Simulation summary

formula & space group & method & result \\
\hline
Ag1 O6 Rh1 Te1 & P3̄1c & r²SCAN & average Bader volume per Ag atom 15.8 Å3; average Bader volume per Rh atom 10.7 Å3; average Bader volume per Te atom 9.0 Å3; average Bader volume per O atom 12.6 Å3 \\
Cl6 Hg1 Pd1 & P3̄1c & r2SCAN+rVV10 & cell volume per atom 25.0 Å³ per atom \\